Formula; Case; Method; Remark; Result
bare Cu(111); reaction benzotriazole → C6H4N3* + H* (by N-H scission), 0.88 nm² cell; RPBE//r²SCAN+rVV10; r2SCAN+rVV10 missed its lab check on barriers; "activation barrier from the adsorbed state 1.03 eV; apparent activation energy relative to the separated reactants 1.50 eV"
α-cristobalite SiO2(101) with 4.9 single silanols per nm²; etch step (*O)3SiCl + HF(g) → (*O)3SiF + HCl(g) (HF replacing Cl), 1.63 nm² cell; HSE06-D3(BJ)//r²SCAN+rVV10 with a CCSD(T) cluster correction; "r2SCAN+rVV10 missed its lab check on barriers; a higher saddle may lie on the way"; "activation energy from the adsorbed state 2.08 eV; E_TS (relative to separated reactants) 1.40 eV; activation energy of the reverse reaction starting from the adsorbed products 2.25 eV"
clean W(110); "reaction C6H6N* + NH3 → aniline + NH2* at a full inhibitor layer of aniline (bound by aniline → C6H6N* + ½ H2; 2.0 per nm²), cell footprint 1.48 nm²"; r²SCAN+rVV10; "this method missed its lab check on layers' densities and losses; a higher saddle may lie on the way; the reference surface relaxed to a lower form"; "activation barrier from the adsorbed state 0.61 eV; apparent activation energy relative to the separated reactants -0.17 eV"
β-Si3N4(0001) with 6.0 NH2 and 6.0 NH per nm²; "reaction N-SiH3* + NH3 + NH3 → N-SiH2(NH2)* + H2 + NH3 (co-reactant's ligand exchange; following N-H* + SiH3(NiPr2) → N-SiH3* + HNiPr2; the grafted Si is bonded to one NH of the surface), 1.50 nm² cell"; ωB97M-V//r²SCAN+rVV10 with a CCSD(T) cluster correction; r2SCAN+rVV10 missed its lab check on barriers; "activation energy from the adsorbed state 1.40 eV; TS energy vs. separated reactants 0.73 eV; reverse reaction barrier relative to the adsorbed product state 1.62 eV"
Si(111) covered by 1 ML H (one per top Si atom); etch step H2O2(g) → H2O (near the surface, with no covalent bond to it) + O (on a further Si and a further H), with the surface's Si-H parted (the first reaction of H2O2 near the Si-H end group's bond of (*Si)3SiH), simulation cell with a 1.15 nm² cross-section parallel to the surface; HSE06-D3(BJ)//r²SCAN+rVV10; "r2SCAN+rVV10 missed its lab check on barriers; another bond may react more easily"; "activation energy from the adsorbed state 1.23 eV; E_TS relative to the separated reactants 1.06 eV; E_a,rev 5.54 eV; overall energy barrier (largest energy rise from any state to any later state) 1.23 eV"
strained Si₀.₅Ge₀.₅(001)-(2×1):H, lattice-matched in plane to Si (−2.0%), with the reaction site excluded from the H coverage; reaction Si2H6(g) → SiH3* + SiH3* (dissociative adsorption) at the two atoms of one dimer (bare Ge and bare Ge), cell cross-section 2.36 nm² parallel to the surface; HSE06-D3(BJ)//r²SCAN+rVV10 with a ωB97M-V cluster correction; "r2SCAN+rVV10 missed its lab check on barriers; one random arrangement of the alloy"; "activation energy from the adsorbed state 0.44 eV; TS energy vs. separated reactants -0.14 eV; reverse reaction barrier 2.18 eV; overall activation energy, largest rise from any state to a later one 0.44 eV"
amorphous Ta₂O₅ (4.7 OH per nm²) with Ru(tmm)(CO)₃ chemisorbed as O-Ru(CO)₃(tmm·H)* via H transfer from O-H* to the tmm ligand; reaction Ru(CO)3(tmm·H)* + H2 → Ru(CO)2(tmm·H)(H2)* + CO, cell footprint 1.27 nm²; ωB97M-V//r²SCAN+rVV10; "not checked against measurements; a lower path may exist; one patch of a glass that a learned potential made; the slab has a lower form"; "activation barrier from the adsorbed state 1.36 eV; apparent activation energy relative to the separated reactants 0.98 eV"
otherwise H-saturated Ge(001)(2×1); reaction SiH2Cl2(g) → SiH2Cl* + Cl* (dissociative adsorption) at the two atoms of one dimer (bare Ge and bare Ge), cell cross-section 2.56 nm² parallel to the surface; RPBE//r²SCAN+rVV10; r2SCAN+rVV10 missed its lab check on barriers; "activation energy from the adsorbed state 0.34 eV; TS energy vs. separated reactants 0.55 eV; reverse reaction barrier 1.31 eV; overall activation energy, largest rise from any state to a later one 0.55 eV"
clean Mo(110); "reaction MeSH → SMe* + H* (by S-H scission; MeSH = methanethiol), cell footprint 1.12 nm²"; r²SCAN+rVV10; this method missed its lab check on barriers; "activation barrier from the adsorbed state 0.17 eV; apparent activation energy relative to the separated reactants -1.63 eV"
O-covered Ir(111) (1.0 O atoms per nm² on the terrace); etch step *IrO2 + *O → IrO3(g) (the Ir is an adatom, and takes O from the terrace), simulation cell with a 1.02 nm² cross-section parallel to the surface; RPBE//r²SCAN+rVV10; "not checked against measurements; a higher saddle may lie on the way"; "E_act 1.04 eV; activation energy of the reverse reaction, measured from the adsorbed products 0.13 eV"
hydroxyl-terminated α-Al₂O₃(0001), 15.3 bridging OH per nm²; "reaction (O)2AlCl* + H2O → (O)2Al(OH)* + HCl (co-reactant's ligand exchange; following O-H* + AlCl3 → O-AlCl2* + HCl and then O-H* + O-AlCl2* → (O)2AlCl* + HCl; the grafted Al is bonded to two O and one OH of the surface), cell cross-section 1.37 nm² parallel to the surface"; RPBE//r²SCAN+rVV10; "r2SCAN+rVV10 missed its lab check on barriers; the saddle may be that of another motion"; "activation energy from the adsorbed state 0.48 eV; TS energy vs. separated reactants 0.21 eV; reverse barrier relative to an intermediate state 0.31 eV; overall energy barrier including desorption (largest rise from any state to a later one) 0.78 eV"
RuAl(110) with 9.0 F per nm² on its terrace; etch step *AlF + *F → AlF2(g) (the Al is an adatom, and takes F from the terrace), 1.00 nm² cell; r²SCAN+rVV10; "not checked against measurements; r2SCAN+rVV10's magnetism here may be an artefact"; "reaction barrier with respect to the path's starting point 0.09 eV; activation energy of the reverse reaction, measured from the adsorbed products 0.37 eV"
Cu₂O(100) with 5.6 bridging OH/nm² (model of native copper oxide); "reaction C4H12NOSi* + H* → C4H13NOSi at a full inhibitor layer of bis(dimethylamino)dimethylsilane (bound by SiMe2(NMe2)2 + H* → SiC4H12N* + C2H7N; 1.4 per nm²), cell footprint 1.43 nm²"; rev-vdW-DF2//r²SCAN+rVV10; "r2SCAN+rVV10 missed its lab check on layers' densities and losses; a higher saddle may lie on the way; the saddle may be that of another motion"; ΔE‡ 1.99 eV
amorphous MoO₃ with 4.1 × 10¹⁴ OH/cm² (model of Mo native oxide); reaction O-H* + HfCl4 → O-HfCl3* + HCl, cell footprint 1.46 nm²; HSE06-D3(BJ)//r²SCAN+rVV10; "r2SCAN+rVV10 missed its lab check on barriers; one patch of a glass that a learned potential made"; "activation barrier from the adsorbed state 0.59 eV; apparent activation energy relative to the separated reactants -0.51 eV"
hydrogenated amorphous silicon (a-Si:H) containing 10% hydrogen (H₁₂Si₁₀₈ supercell); reaction Si-Si + H2 → Si-H + H-Si of one molecule with one Si-Si bond, at one representative 2.44 Å bond, attacked Si coordinated to 4 Si, leaving Si coordinated to 4 Si at 99°, 107° and 132° to that bond; rev-vdW-DF2 on r²SCAN+rVV10 geometries; "barely checked against measurements; a learned potential made the glass; other bonds change too; probably about 0.2 eV too low, to judge by coupled cluster on molecules; the highest of 4 saddles"; activation energy relative to the molecule's lowest-energy state next to the bond 1.89 eV
H-covered diamond(001)-2×1; reaction H* + H* → H2(g) (recombinative desorption) at the two atoms of one dimer (C-H and C-H), cell cross-section 1.01 nm² parallel to the surface; r²SCAN+rVV10; "this method missed its lab check on barriers; a spin crossing wasn't calculated; its electronic state is in doubt; the saddle may be that of another motion"; "E_act 4.51 eV; reverse reaction barrier relative to the adsorbed product state 0.74 eV; overall energy barrier including desorption (largest rise from any state to a later one) 4.51 eV"